First-principles data

Task: estimate the r2SCAN+U result for BaLaYMnO6 (Cmcm).
Answer: heat of formation -3.12 eV atom⁻¹

Task: estimate the r2SCAN+U result for TiSrO2 (No. 129).
Answer: heat of formation -2.87 eV atom⁻¹

Experimentally, MnKO4 (Pnma) has a formation enthalpy of -813.4 kJ/mol (298 K).
Task: estimate the r²SCAN result for MnKO4 (No. 52).
Answer: heat of formation -1.54 eV atom⁻¹

Q: What does HSE give for CrFeO3 (No. 12)?
A: The heat of formation is -2.04 eV atom⁻¹.

Q: What does r²SCAN give for Be4Si2BPN8 (No. 1)?
A: The heat of formation is -1.27 eV atom⁻¹.

Q: What does r²SCAN give for HoPtAu (P-62m)?
A: The heat of formation is -1.07 eV atom⁻¹.

Task: estimate the r2SCAN+rVV10 result for Bi2PoTe2 (C2/m).
Answer: heat of formation -0.24 eV atom⁻¹

Q: What does r²SCAN give for NbHf2O6 (No. 14)?
A: The heat of formation is -3.43 eV atom⁻¹.